Simulation summary

optB88-vdW gives neutral V_O (site 2 of 4) in orthorhombic Sr3NbTi2O9 (#65) (30-atom simulation cell) a density of states within about 0.4 eV of the Fermi level of 0.302 states/eV per atom. DFT-r2SCAN gives neutral V_Mg in tetragonal MgRh4Al3 (#123) (32-atom simulation cell) a density of states within about 0.4 eV of the Fermi level of 0.255 states/eV per atom. DFT-r2SCAN gives the (100) surface of Sr2CeO4 (Pbam) (12.1 Å film) an ionization energy of 5.2 eV. vdW-DF3-opt2 gives a tetragonal Ni2AuIn2(100) slab (#127) (3.4-Å-thick slab) a theoretical band gap of 0.0 eV. r2SCAN+rVV10 gives the (11-20) surface of La2LuScO6 (P3m1) (7.4 Å film) an ionization energy of 4.3 eV. r2SCAN+SOC gives Pb_Mg (site 3 of 3) in tetragonal Mg3NbIr4 (#123) (1 in every 12 substituted) (remark: doubtful: it includes the strain energy of another functional's geometry) a substitution energy of 1.7 eV. EAM (force field) predicts that a hexagonal Co5Al(10-10) slab (#189) (7.4-Å-thick slab) has a surface energy of 2.3 J/m2. DFT-r2SCAN gives an orthorhombic KTlSe3(110) slab (#36) (18.0-Å-thick slab) an ionization energy of 4.9 eV.